We ran r2SCAN+rVV10 shifted to the HSE06 gap on tetragonal Ca2AlO3Cl (P4/nmm) and found that its photon energy at which the direct absorption coefficient reaches 1 μm⁻¹ is 7.04 eV, its calculated onset energy in excess of the band gap Eg is 1.37 eV, its photon energy at which the direct absorption coefficient reaches 10 μm⁻¹ is 7.44 eV, its direct absorption coefficient at 589 nm is 0.00 per μm and its ideal solar cell efficiency η (thickness L = 0.5 μm, direct absorption) is 0.0 %.

When monoclinic C8H10Br2 (C2/c) is calculated with r2SCAN+rVV10 shifted to the HSE06 gap, the photon energy at which the direct absorption coefficient reaches 1 μm⁻¹ is 5.17 eV, the calculated onset energy in excess of the band gap Eg is 0.02 eV, the photon energy at which the direct absorption coefficient reaches 10 μm⁻¹ is 5.21 eV, the direct absorption coefficient at 589 nm is 0.00 per μm and the ideal solar cell efficiency η (thickness L = 0.5 μm, direct absorption) is 0.0 %.

We ran r2SCAN shifted to the HSE06 gap on rhombohedral Rb2LiAg3F12 (R-3) and found that its photon energy at which the direct absorption coefficient reaches 1 μm⁻¹ is 3.80 eV, its calculated onset energy in excess of the band gap Eg is 0.13 eV, its photon energy at which the direct absorption coefficient reaches 10 μm⁻¹ is 4.24 eV, its direct absorption coefficient at 589 nm is 0.00 per μm and its ideal solar cell efficiency η (thickness L = 0.5 μm, direct absorption) is 0.3 %.

We ran r2SCAN+rVV10 shifted to the HSE06 gap on trigonal CsPbHoBr6 (P312) (remark: 4f levels left out) and found that its photon energy at which the direct absorption coefficient reaches 1 μm⁻¹ is 4.89 eV, its calculated onset energy in excess of the band gap Eg is 0.01 eV, its photon energy at which the direct absorption coefficient reaches 10 μm⁻¹ is 4.99 eV, its direct absorption coefficient at 589 nm is 0.00 per μm and its ideal solar cell efficiency η (thickness L = 0.5 μm, direct absorption) is 0.0 %.

We ran r2SCAN shifted to the HSE06 gap on triclinic YTaON2 (P1) and found that its photon energy at which the direct absorption coefficient reaches 1 μm⁻¹ is 3.10 eV, its calculated onset energy in excess of the band gap Eg is 0.19 eV, its photon energy at which the direct absorption coefficient reaches 10 μm⁻¹ is 3.33 eV, its direct absorption coefficient at 589 nm is 0.00 per μm and its ideal solar cell efficiency η (thickness L = 0.5 μm, direct absorption) is 3.6 %.

We ran r2SCAN shifted to the HSE06 gap + SOC on trigonal KIrBeH6 (P312) and found that its photon energy at which the direct absorption coefficient reaches 1 μm⁻¹ is 4.13 eV, its calculated onset energy in excess of the band gap Eg is 0.87 eV, its photon energy at which the direct absorption coefficient reaches 10 μm⁻¹ is 4.89 eV, its direct absorption coefficient at 589 nm is 0.00 per μm and its ideal solar cell efficiency η (thickness L = 0.5 μm, direct absorption) is 0.0 %.

When KDy2Cl7 (P21/c) is calculated with r2SCAN+rVV10 shifted to the HSE06 gap (remark: 4f levels left out), the photon energy at which the direct absorption coefficient reaches 1 μm⁻¹ is 6.00 eV, the calculated onset energy in excess of the band gap Eg is 0.15 eV, the photon energy at which the direct absorption coefficient reaches 10 μm⁻¹ is 6.49 eV, the direct absorption coefficient at 589 nm is 0.00 per μm and the ideal solar cell efficiency η (thickness L = 0.5 μm, direct absorption) is 0.0 %.

We ran r2SCAN+rVV10 shifted to the HSE06 gap on monoclinic LuTiO3I (C2/m) and found that its photon energy at which the direct absorption coefficient reaches 1 μm⁻¹ is 3.26 eV, its calculated onset energy in excess of the band gap Eg is 0.42 eV, its photon energy at which the direct absorption coefficient reaches 10 μm⁻¹ is 4.70 eV, its direct absorption coefficient at 589 nm is 0.00 per μm and its ideal solar cell efficiency η (thickness L = 0.5 μm, direct absorption) is 2.7 %.

When monoclinic PdS2O7 (P21/c) is calculated with r2SCAN shifted to the HSE06 gap, the photon energy at which the direct absorption coefficient reaches 1 μm⁻¹ is 3.08 eV, the calculated onset energy in excess of the band gap Eg is 0.06 eV, the photon energy at which the direct absorption coefficient reaches 10 μm⁻¹ is 3.79 eV, the direct absorption coefficient at 589 nm is 0.00 per μm and the ideal solar cell efficiency η (thickness L = 0.5 μm, direct absorption) is 2.6 %.

When monoclinic BaGeO2(OH)2 (Cc) is calculated with r2SCAN shifted to the HSE06 gap, the photon energy at which the direct absorption coefficient reaches 1 μm⁻¹ is 6.05 eV, the calculated onset energy in excess of the band gap Eg is 0.18 eV, the photon energy at which the direct absorption coefficient reaches 10 μm⁻¹ is 6.84 eV, the direct absorption coefficient at 589 nm is 0.00 per μm and the ideal solar cell efficiency η (thickness L = 0.5 μm, direct absorption) is 0.0 %.

When tetragonal BaSrO2 (P4/mmm) is calculated with r2SCAN shifted to the HSE06 gap, the photon energy at which the direct absorption coefficient reaches 1 μm⁻¹ is 3.97 eV, the calculated onset energy in excess of the band gap Eg is 0.38 eV, the photon energy at which the direct absorption coefficient reaches 10 μm⁻¹ is 4.98 eV, the direct absorption coefficient at 589 nm is 0.00 per μm and the ideal solar cell efficiency η (thickness L = 0.5 μm, direct absorption) is 0.2 %.

When monoclinic K5PaO5 (C2/m) is calculated with r2SCAN shifted to the HSE06 gap, the photon energy at which the direct absorption coefficient reaches 1 μm⁻¹ is 4.19 eV, the calculated onset energy in excess of the band gap Eg is 0.62 eV, the photon energy at which the direct absorption coefficient reaches 10 μm⁻¹ is 5.35 eV, the direct absorption coefficient at 589 nm is 0.00 per μm and the ideal solar cell efficiency η (thickness L = 0.5 μm, direct absorption) is 0.1 %.